Calculated properties

compound; space group; case; theory; remark; defect formation energy [eV]
MnSb4Se7; C2/m, monoclinic; neutral O in an interstitial position, 36-atom cell, from the pure elements; r2SCAN+rVV10; "not the ground state; doubtful: it includes the strain energy of another functional's geometry"; -1.11
Rh2PdZn3; P4/mmm, tetragonal; neutral H in an interstitial position, 24-atom cell, from the pure elements; HSE06; doubtful: it includes the strain energy of another functional's geometry; 0.08
Sr2Ir4ZnSn3; P-4m2; neutral Sr vacancy, 30-atom cell, from the pure elements; PBEsol; -; 3.78
Ga4N2PSb; Pmm2, orthorhombic; neutral Ga-on-Sb antisite defect, 32-atom cell, from the pure elements; r2SCAN; -; -1.28